First-principles data

We ran DFT (PBEsol) on KBiTi$_{2}$O$_{6}$ (P4mm) and found that its formation energy from the elements is -2.51 eV/atom.

As measured, NbH (phase not stated) has a density of 7.6 g/cm³. We ran DFT (r2SCAN) on β-niobium monohydride and found that its theoretical density is 7.51 g/cc, its energy relative to the most stable decomposition products is -17 meV per atom, its E$_{coh}$ per atom is 4.66 eV/atom and its total DOS at the Fermi energy is 0.25 per eV per atom.